Simulation summary

formula	case	theory	average N–Si bond length (3 bonds of the defect N, 64-site supercell, single k-point) [Å]	net integrated spin magnetization [μB]
silicon	nitrogen–tellurium defect pair (N<sub>i</sub>–Te<sub>Si</sub>), charge +1, Cs symmetry	r²SCAN	1.731	0